First-principles data

Compound & Space group & Method & Calculated E_gap [eV] \\
\hline
MgSnS₃ & R3̄, no. 148 & HSE06+D3(BJ) & 2.40 \\
Nb₃InO₉ & P6mm, no. 183 & DFT-PBEsol & 0.00 \\